Calculated properties

We ran B2GP-PLYP-D3(BJ)//ωB97X-D3(BJ) on the gas-phase electron-impact dissociative ionization TiF4(OH2) + e⁻ → H2O⁺ + TiF4 + 2e⁻ (remark: not checked against measurements) and found that its E_th (thermochemical, 0 K) is 12.95 eV.

When the gas-phase dissociative electron attachment e⁻ + SiF2(NHMe) → SiF2⁻ + NHMe is calculated with ωB97M-V//ωB97X-D3(BJ) (remark: not checked against measurements), the E_th (thermochemical, 0 K) is 1.89 eV.

We ran CCSD(T)//ωB97X-D3(BJ) on electron-impact cracking of TiF2(NH3) gas to TiF(NH3)⁺ + F + 2e⁻ (remark: not checked against measurements) and found that its E_th (thermochemical, 0 K) is 12.59 eV.

We ran r2SCAN-D4//ωB97X-D3(BJ) on the electron-induced heterolytic cleavage SnF(OH)3 → Sn(OH)3⁺ + F⁻ in the gas phase (remark: not checked against measurements) and found that its E_th (thermochemical, 0 K) is 9.57 eV.

When the gas-phase dissociative electron attachment e⁻ + NiCpH → NiH⁻ + Cp is calculated with B2GP-PLYP-D3(BJ)//ωB97X-D3(BJ) (remark: not checked against measurements; a ground state's spin is unsure), the E_th (thermochemical, 0 K) is 2.75 eV.

When electron-impact cracking of InH2I gas to InH2⁺ + I + 2e⁻ is calculated with PBE0-D3(BJ)//ωB97X-D3(BJ) (remark: not checked against measurements), the E_th (thermochemical, 0 K) is 9.77 eV.

When the gas-phase dissociative electron attachment e⁻ + c-Si5H10 → H9Si5⁻ (SMILES [SiH]1[SiH2][SiH2][SiH2][SiH2]1) + H (parent molecule: cyclopentasilane) is calculated with CCSD(T)//ωB97X-D3(BJ) (remark: not checked against measurements), the E_th (thermochemical, 0 K) is 1.22 eV.

We ran B2GP-PLYP-D3(BJ)//ωB97X-D3(BJ) on the gas-phase dissociative electron attachment e⁻ + SnCl2I → SnClI + Cl⁻ (remark: not checked against measurements) and found that its E_th (thermochemical, 0 K) is -1.61 eV.

We ran PBE0-D3(BJ)//ωB97X-D3(BJ) on the gas-phase electron-impact dissociative ionization TaO(OH)3 + e⁻ → OH⁺ + TaO(OH)2 + 2e⁻ (remark: not checked against measurements) and found that its E_th (thermochemical, 0 K) is 18.34 eV.

We ran PBE0-D3(BJ)//ωB97X-D3(BJ) on the gas-phase ion-pair formation e⁻ + CF3SO3H → CF3SO2⁺ (as loosely held pieces) + OH⁻ + e⁻ (parent molecule: trifluoromethanesulfonic acid) (remark: not checked against measurements) and found that its E_th (thermochemical, 0 K) is 11.64 eV.

We ran ωB97M-V//ωB97X-D3(BJ) on the gas-phase dissociative electron attachment e⁻ + GeMeCl → GeCl + CH3⁻ (remark: not checked against measurements) and found that its E_th (thermochemical, 0 K) is 2.66 eV.

When the electron-induced ion-pair dissociation of gaseous GeCl3(NH2) into NH2⁺ and GeCl3⁻ is calculated with r2SCAN-D4//ωB97X-D3(BJ) (remark: not checked against measurements), the E_th (thermochemical, 0 K) is 10.65 eV.

When dissociative electron capture by gaseous GeHCl to give GeCl⁻ and atomic hydrogen is calculated with B2GP-PLYP-D3(BJ)//ωB97X-D3(BJ) (remark: not checked against measurements), the E_th (thermochemical, 0 K) is 1.46 eV.

When the gas-phase dissociative ionization e⁻ + Hf(NMe2)3 → Hf(NMe2)2⁺ + NMe2 + 2 e⁻ is calculated with ωB97M-V//ωB97X-D3(BJ) (remark: not checked against measurements), the E_th (thermochemical, 0 K) is 9.50 eV.

When the loss of H⁻ from LaH2(NH2) on gas-phase electron attachment to leave neutral LaH(NH2) is calculated with r2SCAN-D4//ωB97X-D3(BJ) (remark: not checked against measurements), the E_th (thermochemical, 0 K) is 2.17 eV.

We ran r2SCAN-D4//ωB97X-D3(BJ) on the gas-phase dissociative electron attachment e⁻ + BMe2(CH2tBu) → BMe2 + CH2tBu⁻ (remark: not checked against measurements) and found that its E_th (thermochemical, 0 K) is 3.92 eV.

We ran B2GP-PLYP-D3(BJ)//ωB97X-D3(BJ) on Cl⁺ fragment ion production via e⁻ + CClBr2 → CBr2 + Cl⁺ + 2e⁻ in the gas phase (remark: not checked against measurements) and found that its E_th (thermochemical, 0 K) is 15.86 eV.

When the SiCl⁻ + SiH3O channel of dissociative attachment to SiCl(OSiH3) in the gas phase is calculated with PBE0-D3(BJ)//ωB97X-D3(BJ) (remark: not checked against measurements), the E_th (thermochemical, 0 K) is 3.96 eV.

We ran r2SCAN-D4//ωB97X-D3(BJ) on the gas-phase ion-pair formation e⁻ + SnHMe2 → SnMe2⁺ + H⁻ + e⁻ (remark: not checked against measurements) and found that its E_th (thermochemical, 0 K) is 8.92 eV.

When electron-impact cracking of SnF3Br gas to SnF2Br⁺ + F + 2e⁻ is calculated with PBE0-D3(BJ)//ωB97X-D3(BJ) (remark: not checked against measurements), the E_th (thermochemical, 0 K) is 13.69 eV.

When the electron-induced heterolytic cleavage BClI2 → BI2⁺ + Cl⁻ in the gas phase is calculated with PBE0-D3(BJ)//ωB97X-D3(BJ) (remark: not checked against measurements), the E_th (thermochemical, 0 K) is 8.26 eV.

When the gas-phase dissociative electron attachment e⁻ + HCOOH → O2CH + H⁻ (parent molecule: formic acid) is calculated with CCSD(T)//ωB97X-D3(BJ) (remark: not checked against measurements), the E_th (thermochemical, 0 K) is 4.11 eV.

When the electron-induced ion-pair dissociation of gaseous RhBr(CO)3 into CO⁺ and RhBr(CO)2⁻ is calculated with r2SCAN-D4//ωB97X-D3(BJ) (remark: not checked against measurements), the E_th (thermochemical, 0 K) is 12.88 eV.

When the loss of Cl⁻ from LuOCl on gas-phase electron attachment to leave neutral LuO is calculated with r2SCAN-D4//ωB97X-D3(BJ) (remark: not checked against measurements), the E_th (thermochemical, 0 K) is 0.93 eV.

We ran r2SCAN-D4//ωB97X-D3(BJ) on the gas-phase dissociative ionization e⁻ + MnCl(CO)2 → MnCl(CO) + CO⁺ + 2 e⁻ (remark: not checked against measurements) and found that its E_th (thermochemical, 0 K) is 14.69 eV.

When the gas-phase dissociative ionization e⁻ + SeCl(OiPr) → Se(OiPr)⁺ + Cl + 2 e⁻ is calculated with PBE0-D3(BJ)//ωB97X-D3(BJ) (remark: not checked against measurements), the E_th (thermochemical, 0 K) is 11.00 eV.

We ran r2SCAN-D4//ωB97X-D3(BJ) on the gas-phase dissociative electron attachment e⁻ + CoS2 → CoS + S⁻ (remark: not checked against measurements; a ground state's spin is unsure) and found that its E_th (thermochemical, 0 K) is 0.73 eV.

When the gas-phase dissociative electron attachment e⁻ + SiPh → Si⁻ + Ph is calculated with PBE0-D3(BJ)//ωB97X-D3(BJ) (remark: not checked against measurements), the E_th (thermochemical, 0 K) is 2.09 eV.

When the gas-phase dissociative ionization e⁻ + Zn(OH)(acac) → Zn(acac) + OH⁺ + 2 e⁻ (acac: acetylacetonato) is calculated with B2GP-PLYP-D3(BJ)//ωB97X-D3(BJ) (remark: not checked against measurements), the E_th (thermochemical, 0 K) is 17.12 eV.

We ran CCSD(T)//ωB97X-D3(BJ) on the gas-phase ion-pair formation e⁻ + ZrCpCl → ZrCp⁺ + Cl⁻ + e⁻ (remark: not checked against measurements) and found that its E_th (thermochemical, 0 K) is 7.58 eV.

When the loss of Cl⁻ from PHCl2 on gas-phase electron attachment to leave neutral PHCl is calculated with r2SCAN-D4//ωB97X-D3(BJ) (remark: not checked against measurements), the E_th (thermochemical, 0 K) is -0.29 eV.

When I⁺ fragment ion production via e⁻ + ZrCl2I → ZrCl2 + I⁺ + 2e⁻ in the gas phase is calculated with ωB97M-V//ωB97X-D3(BJ) (remark: not checked against measurements; includes a large, rough spin-orbit shift), the E_th (thermochemical, 0 K) is 14.01 eV.